Calculated properties

O on Ir(111) | HSE06 (free layers: 2, k points: 12, layers: 7, spin orbit: False) | O adatom adsorption energy (1/4 ML) -1.61 eV